| crystal | space group | case | method | remark | result |
|---|---|---|---|---|---|
| orthorhombic IrTa | Cmcm, no. 63 | - | PET-OMat-S (machine-learned potential) | - | min. optical phonon freq. at Γ (imag. as negative) 93.02 1/cm |
| trigonal MgPbS₃Sn | P3m1, no. 156 | cell parameters taken from PbCdSnS₃ | HSE03 | - | calculated band gap 0.6 eV |
| rhombohedral ordered In₀.₂₅Al₀.₇₅P₀.₅Sb₀.₅ | R3m, no. 160 | +1% (0001) biaxial strain | DFT-HSE06 | - | out-of-plane strain normal to (0001) -0.512 % |
| monoclinic As₂Cr | C2/m, no. 12 | - | DFT-PBEsol | - | min. optical phonon freq. at Γ (imag. as negative) 137.3 1/cm |
| orthorhombic O₄WY | Cmmm, no. 65 | - | AM05 | - | calculated band gap 0.0 eV |
| trigonal MoS₃SnTe | P3m1, no. 156 | under an applied pressure of 4 GPa | r2SCAN+D3(BJ) | doubtful | average DOS within approximately ±0.2 eV of the Fermi level 0.354 states/eV per atom |
| rhombohedral LiO₆ScSn₂ | R3, no. 146 | uniaxially strained by +2.4% along [0001], zero transverse strain | r2SCAN+rVV10 | - | calculated band gap 3.2 eV |
| trigonal BaO₆Ta₂ | P3̄1m, no. 162 | +1.6% (0001) biaxial strain | BLYP | - | mean atomic volume 17 Å^3/atom |